Calculated properties

Calculations on tungsten-site antimony (Sb_W) in Mo2Se2Te4W in P-6m2, hexagonal (1/4 substitution) with optB88-vdW yield a calculated maximum gap around the Fermi energy of 0.324 eV and a calculated energy separation between the highest filled and lowest empty states of 0.000 eV.
With r²SCAN+D3(BJ)-ATM, we obtain for gold-site arsenic (As_Au) in fluorite-type AuIn2 (1/8 substitution) (remark: doubtful) a ΔE_sub of 1.06 eV.
With EAM (force field), we obtain for AlTa5W4 (110) in P4/mmm, tetragonal (film 9.2 angstroms in thickness) an E_surf of 2.04 J m⁻².
With PET-OMat-S (machine-learned potential), we obtain for cobalt-site manganese (Mn_Co) in Co2IrTi3 in P4/mmm, tetragonal (1/8 substitution) a ΔE_sub of -0.17 eV.
Calculations on AlBa2Pt2 (10-10) in R-3m, rhombohedral (film 5.0 angstroms in thickness) with r2SCAN (remark: doubtful: it includes the strain energy of another functional's geometry) yield an E_surf of 0.78 J m⁻².
Calculations on Ga6HfO2Zr9 in C2/m, monoclinic (middle dopant–dopant configuration) with r²SCAN+SOC (remark: doubtful: it includes the strain energy of another functional's geometry) yield an E(pair) − E(isolated defects) of 0.006 eV.
With PBEsol, we obtain for RhTa (001) in P2/m, monoclinic (film 18.1 angstroms in thickness) a workfunction of 4.67 eV.
With r2SCAN, we obtain for the (100) surface of RuIr3Co in C2/m (9.7 Å film) (remark: doubtful) a workfunction of 4.96 eV.